DFT results

Task: estimate the r2SCAN+rVV10 with HSE06 band edges result for tetragonal CuGaSe$_2$(101) covered by hexagonal LiO(0001).
Answer: valence offset (film less substrate) -0.552 eV and conduction offset (film less substrate) 2.45 eV

Q: What does r2SCAN+rVV10 with HSE06 band edges give for F-43m ZnSe(100) on Pnma YCuS2(100)?
A: The valence offset (film less substrate) is 0.405 eV and the conduction offset (film less substrate) is 0.0948 eV.

Q: What does r2SCAN+rVV10 with HSE06 band edges give for Fm-3m CaS(100) on Pna21 CdP2(100)?
A: The valence offset (film less substrate) is -1.03 eV and the conduction offset (film less substrate) is 0.250 eV.

Task: estimate the r2SCAN+rVV10 with HSE06 band edges result for Fm-3m K2S(110) on R-3m RbHoSe2(10-14) (remark: 4f levels left out).
Answer: valence offset (film less substrate) -0.794 eV and conduction offset (film less substrate) -0.00332 eV